DFT results

| Formula | System | Functional | Remark | Em along [1 2 -1] [eV] |
|---|---|---|---|---|
| corundum Al2O3 | Zn–vacancy pair moving on the Al sublattice, charge state -4 | DFT-HSE06 | The guest and the vacancy have formal charges of one sign, so they may repel, and be kept together only by the definition; this method missed its lab check | 2.38 |